According to TASK, an O vacancy near the monoclinic-ZrO2(001)/amorphous-SiO2 interface (0.6 Å into the amorphous SiO2 from interface 1, at a site bonded to 1 Si + 1 Zr) (remark: one site in one model; the same calculation in HSE06 missed its lab check) has a (+2/0) charge transition level above the VBM of monoclinic ZrO2 of 3.72 eV and a (0/-1) charge transition level above the VBM of monoclinic ZrO2 of 4.73 eV.